TaNbO5 (space group P-1) was studied in WC (remark: doubtful: it includes the strain energy of another functional's geometry), where its enthalpy of mixing ΔH_mix from the C2/c end members Nb2O5 and Ta2O5 equals 1.128 meV atom⁻¹.